The Ga-C pair (Ga_Si–C_Si) in 4H-silicon carbide (4H polytype, charge 0, spin 1/2, on the hexagonal site of Si and the quasi-cubic site of Si, about Cs symmetry, nucleus: C with 1 C at 1.59 Å, 2 Si at 1.93 Å and 1 Ga at 2.20 Å, with the most spin) was studied in hybrid DFT (HSE06), where its ¹³C isotropic hyperfine parameter a_iso equals 49.6 MHz, its b(¹³C) (where A∥ = a + 2b) equals 41.4 MHz, its Voronoi atomic spin population ρ equals 0.431 electrons, its s-orbital spin population in the atom's PAW sphere equals 0.015 electrons and its integrated p spin density inside the atomic PAW sphere equals 0.233 electrons.

Within hybrid DFT (HSE06), a Na substitutional in carbon (C) (Fd-3m) (charge -1, spin 1, about C2v symmetry, nucleus: C with 3 C at 1.47 Å and 1 Na at 1.93 Å, 3.09 Å from the atom with the most spin, mean of 2 alike) is found to have a ¹³C isotropic hyperfine parameter a_iso of 12.6 MHz, a b(¹³C) (where A∥ = a + 2b) of 7.50 MHz, a Voronoi atomic spin population ρ of 0.119 electrons, a s-orbital spin population in the atom's PAW sphere of 0.006 electrons and an integrated p spin density inside the atomic PAW sphere of 0.079 electrons.